In-doped wurtzite GaN with In on 33.3% of cation sites, (0001)-oriented film at +1% epitaxial strain, biaxial, one Ga32In16N48 special quasirandom structure, uniform switching through the hexagonal layered (h-BN-type) phase; r2SCAN (remark: not checked against measurements); switching barrier 465.8 meV per formula unit; energy of the reversed state relative to the start, with the dopants left in place 0.2 meV per formula unit; spontaneous polarization (half the charge switched along c) 119.4 μC/cm²
ZrO2:Y (Pca2₁, 6.25% cation-site substitution, 1.56% of O sites vacant for charge balance), (111) film, -1% biaxial strain, Zr30Y2O63 SQS cell, homogeneous polarization switching via the tetragonal phase; r²SCAN+rVV10 (remark: not checked against measurements); switching barrier 32.4 meV per formula unit; energy of the reversed state relative to the start, with the dopants left in place 15.5 meV per formula unit; spontaneous polarization (half the charge switched along c) 49.7 μC/cm²; spontaneous polarization (normal to the film) 29.2 μC/cm²
wurtzite AlN with B on 4.17% of the cation sites, (0001) film at -2% biaxial strain, one quasi-random Al46B2N48 cell, uniform polarization reversal through the layered hexagonal structure; PBEsol (remark: not checked against measurements); switching barrier 542.1 meV per formula unit; energy of the reversed state relative to the start, with the dopants left in place 0.0 meV per formula unit
wz-GaN:Mg,Si with 25% Mg and 25% Si as percentages of all cation sites, σ = 0, Ga24Mg12Si12N48 SQS (one configuration), homogeneous P reversal, wurtzite → h-BN-like → inverted wurtzite; r2SCAN (remark: not checked against measurements); switching barrier 414.6 meV per formula unit; energy of the reversed state relative to the start, with the dopants left in place 18.8 meV per formula unit; spontaneous polarization (half the charge switched along c) 133.2 μC/cm²